Simulation summary

PBE run on BiSbSeTe2, two-dimensional structure, under an in-plane biaxial strain of +1% finished: energy relative to the unstrained structure = 1.391 meV atom⁻¹, avg. in-plane σ2D (tension > 0) = 0.717 N/m
revPBE run on PtCo2Fe [P2/m, No. 10] finished: net magnetic moment μ = 1.61 Bohr magnetons per atom